Sn3In5Au3Sb (No. 38) (biaxial ε∥ = +0.75%, (001) plane) was studied in GGA-PBEsol, where its largest Sb–ligand distance in the first coordination shell equals 3.150 Å and its out-of-plane strain ε⊥ for the (001) orientation equals -0.945 %.
Within GGA-PBE, GaIn2AsSb2 (No. 44) (uniaxial strain ε = +1.5% along [010]) is found to have a largest Sb–ligand distance in the first coordination shell of 2.886 Å and an average lateral strain of -0.377 %.